First-principles data

Crystal	Symmetry	Theory	ion-clamped dielectric constant (r²SCAN)
LiGe2N3	Cmc21	DFT (r2SCAN)	4.79
Na2SnSe3	Cc	DFT (r2SCAN)	4.52